Computed values

Q: What does mBEEF give for Co1 Fe1 Ta1 Ti1 (F4̄3m)?
A: The formation energy per atom is -0.35 eV/atom.

Q: What does PBEsol give for MnFe2Co2 (Fmm2)?
A: The formation energy per atom is 0.07 eV/atom.

Q: What does r²SCAN give for SrPt2SnGe (P4/nmm)?
A: The formation energy per atom is -0.86 eV/atom.

Q: What does PBEsol give for Ba2 O9 Sr1 Ti3 (Cm)?
A: The formation energy per atom is -3.27 eV/atom.

Q: What does HSE06 give for As1 Ba2 Bi1 Ca2 S1 (I4mm)?
A: The formation energy per atom is -1.46 eV/atom.

Task: estimate the vdW-DF-cx result for ordered HgSi₀.₂₅Ge₀.₇₅ (Pmm2) (remark: doubtful: it includes the strain energy of another functional's geometry).
Answer: formation energy per atom 0.32 eV/atom

Q: What does LDA give for Au1 Ga1 Se2 (Ibam) (remark: doubtful: it includes the strain energy of another functional's geometry)?
A: The formation energy per atom is -0.18 eV/atom.

Task: estimate the SevenNet-l3i5 (machine-learned potential) result for Rh1 Te3 Y4 (Cmmm).
Answer: formation energy per atom -1.20 eV/atom

Q: What does r2SCAN+rVV10 give for OsNi6Cu (P4/mmm) (remark: doubtful: a missing or small moment may come from starting with too little spin, or none)?
A: The formation energy per atom is 0.11 eV/atom.

Q: What does r2SCAN+rVV10 give for Bi1 S3 Sc1 (R3c) (remark: doubtful: it includes the strain energy of another functional's geometry)?
A: The formation energy per atom is -1.35 eV/atom.

Q: What does r²SCAN give for Ni4 Rh1 (I4/m)?
A: The formation energy per atom is 0.00 eV/atom.

Q: What does HSE06 give for ordered Ga₀.₂₅Al₀.₇₅P₀.₅Sb₀.₅ (Amm2)?
A: The formation energy per atom is -0.40 eV/atom.

Task: estimate the RPA@r2SCAN result for Nb2Ni3Si4 (P-3m1).
Answer: formation energy per atom -0.18 eV/atom

Q: What does HSE06 give for MgHf2N (R-3m) (started as R-3m) (remark: doubtful: it includes the strain energy of another functional's geometry)?
A: The formation energy per atom is -0.94 eV/atom.

Task: estimate the MACE-MPA-0 (machine-learned potential) result for Ag1 Al2 Cu2 Pt3 (Pmmm).
Answer: formation energy per atom -0.55 eV/atom

Q: What does LDA give for As2 Ga2 O1 Rb2 (C2/m)?
A: The formation energy per atom is -1.01 eV/atom.